Simulation summary

According to rev-vdW-DF2, IrO(CH2CHCHCH2) on the (100) surface of iridium (remark: some starts fell apart, so it may be short-lived) has a shortest bond from adsorbate Ir to surface Ir of 2.52 Å, a shortest bond from adsorbate C to surface Ir of 2.13 Å, a shortest bond from adsorbate O to surface Ir of 1.94 Å, a Ir-C bond length within the adsorbate of 2.06 Å, a C-C bond length within the adsorbate of 1.49 Å and a Ir-O bond length within the adsorbate of 1.88 Å.